First-principles data

r²SCAN run on Cs2TlGaTe4 (space group I-42m, #121) finished: net moment = 0.0 μB per atom
r2SCAN+U run on LiFeTiO4 (space group P4_122, #91) finished: net moment = 0.0 μB per atom [experiment: LiFeTiO4 (spinel, Fd-3m): saturation moment per atom = 0.02 μB (quenched from 1000 °C)]
r²SCAN run on CsH7 (space group P2_13, #198) finished: net moment = 0.0 μB per atom
PBE run on NaSmSe2 (space group R-3m, #166) (remark: 4f moments left out) finished: net moment = 0.0 μB per atom
r2SCAN+D4 run on Ag3BiS3 (space group R-3, #148) finished: net moment = 0.0 μB per atom
PBE run on Li6CuSi2 (space group P3m1, #156) finished: net moment = 0.0 μB per atom
r2SCAN+U run on SrLuCuFeO5 (space group P4mm, #99) finished: net moment = 0.0 μB per atom
r2SCAN+rVV10 run on Th(CO3)2 (space group P4_2/nmc, #137) finished: net moment = 0.0 μB per atom
r2SCAN+U run on Ba2CoSiO6 (space group P21) finished: net moment = 0.0 μB per atom
PBE run on EuTi2As2 (space group I4/mmm) finished: net moment = 0.0 μB per atom
r2SCAN+rVV10 run on TaSiAs (space group P4/nmm, #129) finished: net moment = 0.0 μB per atom
r²SCAN run on Ba2SrF6 (space group P-62m, #189) finished: net moment = 0.0 μB per atom
r²SCAN run on BaPtZn (space group P6_3/mmc, #194) finished: net moment = 0.0 μB per atom
r²SCAN run on FrCuF3 (space group C2) finished: net moment = 0.0 μB per atom
PBE run on Ti2TaN3 (space group Immm, #71) finished: net moment = 0.0 μB per atom
r2SCAN+rVV10 run on SnTe2S6 (space group R-3) finished: net moment = 0.0 μB per atom